Simulation summary

C22H32Se4 (P-1) was studied in PBEsol+D3(BJ) (remark: doubtful), where its conduction-band effective mass equals 5.92 mₑ. Within HSEsol, pyrite-type GeN2 (Pa-3) is found to have a theoretical minimum direct energy gap of 4.337 eV. Within SevenNet-0 (machine-learned potential), Ti2CoVSi2 (R3m) is found to have a formation enthalpy of -0.62 eV atom⁻¹. Tl2Zn4NbTa (P4/mmm, No. 123) (-0.5% (110) biaxial strain) was studied in r2SCAN, where its strain perpendicular to the (110) plane equals 0.369 %. Rh6NiCu (C2/m) was studied in PBEsol, where its volume per atom equals 12.9 Å³ per atom. TaTlO4 (P2/c, No. 13) was studied in vdW-DF3-opt2 (remark: doubtful), where its hole effective mass mh* harmonically averaged over directions equals 1.003 mₑ. Within DD-r2SCANH, Ta2Na2Se3S (P3m1, No. 156) is found to have a theoretical energy gap of 0.99 eV. Within r2SCAN, Ir3FeHf4 (I4/mmm, No. 139) (remark: doubtful) is found to have a lowest optical-branch frequency at the BZ center (negative for an imaginary mode) of 52.85 cm^-1. Within CHGNet 0.3.0 (machine-learned potential), GaSc2Sb (Cmcm, No. 63) (-1.2% strain applied along the [001] axis) is found to have a volume per atom of 22.9 Å³ per atom. Al4TeSeS2 (P1, No. 1) was studied in PBEsol+D3, where its theoretical energy gap equals 1.30 eV. Within HSE06, GaPdCa (P21/c, No. 14) is found to have a volume per atom of 21.1 Å³ per atom. Pt2Fe (I41/amd, No. 141) (FM state) was studied in HSE12s, where its volume per atom equals 14.8 Å³ per atom. Y4N2STeSe (P1, No. 1) was studied in mBJ, where its theoretical energy gap equals 1.69 eV. MoCrNb2 (P4/mmm, No. 123) was studied in PBEsol, where its lowest optical-branch frequency at the BZ center (negative for an imaginary mode) equals 182.4 cm^-1. Al7Sb5As2 (R3m, No. 160) (+1% (0001) biaxial strain) was studied in PET-OMAD-S (machine-learned potential), where its strain energy equals 1.929 meV/atom and its average in-plane stress (σxx + σyy)/2 (tensile > 0) equals 1.126 GPa. MnFePt4Ga2 (P4/mmm) was studied in HISS, where its N(E) within ~0.2 eV of EF equals 0.198 states/eV per atom, its degree of spin polarisation around EF equals -29.88 % and its highest spin magnetic moment among all atomic sites equals 4.345 μ_B.